Computed values

Formula, Symmetry, Case, Functional, Result
ordered BCl1.5I1.5, "P-6, No. 174", -, PET-OMAD-S+D3(BJ) (machine-learned potential), lowest ω_opt(Γ) (< 0 if imaginary) 31.34 cm-1
NaLaSn2O6, "P4/mmm, No. 123", -, SevenNet-l3i5+D3(BJ) (machine-learned potential), lowest ω_opt(Γ) (< 0 if imaginary) -48.70 cm-1
chlorine (Cl), "Cmce, No. 64", at p = 1.5 GPa, r2SCAN+D3(BJ), lowest ω_opt(Γ) (< 0 if imaginary) 58.10 cm-1
Y3Ru2Al, P4/mmm, -, PET-OMat-S (machine-learned potential), lowest ω_opt(Γ) (< 0 if imaginary) 69.88 cm-1
AgYTe2, "I-42d, No. 122", -, DFT (PBEsol), lowest ω_opt(Γ) (< 0 if imaginary) 21.49 cm-1; direction-averaged optical dielectric constant 7.676; directionally averaged long-wavelength refractive index 2.771
C4H8N2OS, "P21/c, No. 14", at p = 4 GPa, r2SCAN+D3(BJ), lowest ω_opt(Γ) (< 0 if imaginary) 69.36 cm-1
ReO3, P6/mmm, on the lattice of WO3, MACE-MPA-0 (machine-learned potential), lowest ω_opt(Γ) (< 0 if imaginary) 149.5 cm-1
Fe5Cd, "Cmmm, No. 65", -, MACE-MPA-0 (machine-learned potential), lowest ω_opt(Γ) (< 0 if imaginary) 80.55 cm-1
AgAlSe2O8, C2/m, -, SevenNet-0+D3(BJ) (machine-learned potential), lowest ω_opt(Γ) (< 0 if imaginary) 50.63 cm-1
ordered Sn0.375Ge0.625, "P-43m, No. 215", -, DFT (LDA), lowest ω_opt(Γ) (< 0 if imaginary) 57.00 cm-1
V4GaC2As, "P-6m2, No. 187", -, DFT (PBEsol), lowest ω_opt(Γ) (< 0 if imaginary) 109.1 cm-1
Sc2Cu2Sn, "P4/mbm, No. 127", -, PET-MAD-S 1.6 (machine-learned potential), lowest ω_opt(Γ) (< 0 if imaginary) 86.91 cm-1
Y3Co3In, Cmcm, -, DFT (PBEsol), lowest ω_opt(Γ) (< 0 if imaginary) 44.78 cm-1
C7H4Cl2O, "P21, No. 4", -, rVV10, lowest ω_opt(Γ) (< 0 if imaginary) 24.00 cm-1
ScTiCu4, "P4/mmm, No. 123", -, PET-OMat-S (machine-learned potential), lowest ω_opt(Γ) (< 0 if imaginary) 119.4 cm-1
ordered CaGe2Se1.5S1.5, "P2/m, No. 10", -, DFT (r2SCAN), lowest ω_opt(Γ) (< 0 if imaginary) -101.7 cm-1